MgS2(11-20) [R-3m], film thickness 9.8 Å
functional: MACE-MPA-0+D3(BJ) (machine-learned potential)
surface energy: 0.88 J/m²

YSc2AlN4 [Pmmm]
functional: DFT-LDA
shear modulus (Hill average): 146.6 GPa
Young's modulus (Hill average): 358.9 GPa
highest zone-centre vibration of the computed cell: 650.5 cm⁻¹
Poisson's ratio (Hill average): 0.224
longitudinal speed of sound in a polycrystal: 9.170 km/s
transverse speed of sound in a polycrystal: 5.468 km/s

ordered Ga0.5Al0.5P(11-20) [P3m1], film thickness 9.7 Å
functional: DFT-LDA
remark: doubtful: it includes the strain energy of another functional's geometry
surface energy: 0.95 J/m²

NbMoS2Se2 [P3m1], neutral Se vacancy (site 1 of 4), 36-atom cell, from the pure elements
functional: r2SCAN+D3(BJ)
defect formation energy: 3.23 eV

RuCoAl2(110) [Fm-3m], film thickness 8.2 Å
functional: GGA-PBEsol
density of states within about 0.2 eV of the Fermi level: 0.925 states/eV per atom

hexagonal-diamond germanium(11-20), hydrogen-terminated film, 8.0 Å thick
functional: GGA-PBEsol
electron affinity: 3.25 eV

Al5P4As [I-4], neutral Al-on-As antisite, 40-atom cell
functional: GGA-PBE
mean outward shift of the defect site's first shell of neighbours: 0.105 Å
largest shift of a host atom: 0.168 Å

ordered SnS1.5Se0.5 [P3m1], As_Se center, 1-in-4 replacement
functional: DFT-LDA
substitution energy: 1.49 eV

BaSrScTaO6 [F-43m], Hf_Sc center, 1-in-4 replacement
functional: revTPSS
calculated widest gap near the Fermi level: 3.201 eV
calculated gap between filled and empty levels: 0.000 eV

ScGaO3 [C2/m]
functional: GGA-PBE
shortest distance between two atoms: 1.858 Å

KHgAs(11-20) [P63/mmc], film thickness 6.8 Å
functional: PBE+D3
ionization potential: 3.86 eV

TiTaNbC3(110) [I4mm], film thickness 4.4 Å
functional: GGA-PBEsol
mean distance to the nearest neighbour: 2.131 Å
distance between the film's outermost nuclei: 2.265 Å
shortest distance between two atoms: 2.122 Å